Calculated properties

r²SCAN ΔSCF on r²SCAN+rVV10 geometries gives a surface Hf atom (bonded to 6 O, and to Cl of the adsorbate; 1.9 Å below the adsorbate-free surface's top heavy atom) beside intact adsorbed Cl2 on hydroxylated (1̄11) surface of monoclinic HfO₂ with 2.3 terminal and 2.3 bridging OH groups per nm² (θ = 0.76 nm⁻²) (remark: its lab check passed, but had no case like this; less sure for a transition metal in a compound) a XPS chemical shift of Hf 4f7/2 from the substrate component of 0.19 eV, an initial-state contribution to the Hf 4f7/2 core-level shift relative to the substrate peak of 0.14 eV and a final-state contribution to the Hf 4f7/2 core-level shift relative to the substrate peak of 0.05 eV.